## CsNa2InCl6 [R3]
PET-OMAD-S (machine-learned potential) results
isotropic shear modulus μ (Hill approximation): 7.33 GPa
Hill Young's modulus EH: 19.03 GPa
elastic modulus C11: 24.54 GPa
elastic modulus C12: 10.91 GPa
elastic modulus C13: 9.89 GPa
elastic modulus C33: 31.21 GPa

## FePd2Cu [P4/mmm]
r2SCAN meta-GGA results
density of states N(E) averaged over approximately EF ± 0.2 eV: 0.574 states/eV per atom
average electron speed at the Fermi level: 5.037 10⁵ m/s
spin polarization ratio near the Fermi energy: -56.70 %
highest spin moment of any atom: 3.364 μ_B

## C15 V2Ta, -3% [110] uniaxial strain
DFT-LDA results
calculated band gap: 0.00 eV
experiment: unstrained V2Ta (C-15, Fd-3m): band gap = 0 eV (a metal, no gap)

## ZnMgSeS [P1]
r2SCAN meta-GGA results
lowest optical-branch frequency at the BZ center (negative for an imaginary mode): 61.16 cm^-1

## TiAl [P63/mmc]
r2SCAN meta-GGA results
ΘD (elastic): 486.4 K

## strontium thioaluminate (SrAl2S4) [I422]
revTPSS results
calculated band gap: 4.04 eV

## yttrium hypocarbide (Y2C) [P63/mmc]
SOGGA results
density of states N(E) averaged over approximately EF ± 0.2 eV: 1.011 states/eV per atom
E − E(R-3m): 38.21 meV per atom

## Cu4Hg [I4/m]
r2SCAN meta-GGA results
formation energy: 0.10 eV per atom

## MoNiO3 [R-3], biaxial ε∥ = +2%, (0001) plane
PBEsol+DMFT results
maximum dynamically screened moment of a d shell in the paramagnetic state: 1.765 μ_B
maximum equal-time d-shell moment: 1.857 μ_B

## PdPtAgGa [I4/mmm]
r2SCAN+SOC results
cell volume per atom: 15.3 Å3/atom

## AuPt2Y2Ca [I4mm]
HSE06 hybrid DFT results
polycrystalline shear wave velocity: 1.824 km/s
ΘD (elastic): 216.6 K

## HfBa2S2Se2 [I4/mmm], biaxial ε∥ = +2.4%, (001) plane
DD-r2SCANH results
calculated direct band gap: 1.921 eV

## Zr2CoAs4 [P-4m2]
r2SCAN meta-GGA results
formation energy: -0.81 eV per atom

## Sn2RhIr3Ti2 [C222]
r2SCAN+SOC results
density of states N(E) averaged over approximately EF ± 0.4 eV: 0.387 states/eV per atom
formation energy referenced to the I4/mmm phases of TiRh2Sn and TiIr2Sn: -6.198 meV per atom

## GaSrSb [P3m1]
DFT (PBEsol) results
elastic modulus C33: 47.05 GPa
elastic modulus C44: 31.67 GPa
νH: 0.286
polycrystalline P-wave velocity: 3.526 km/s
polycrystalline shear wave velocity: 1.929 km/s
ΘD (elastic): 209.9 K

## In2BP3 [I-4m2], biaxial ε∥ = -2.4%, (001) plane
AM05 results
calculated direct band gap: 0.269 eV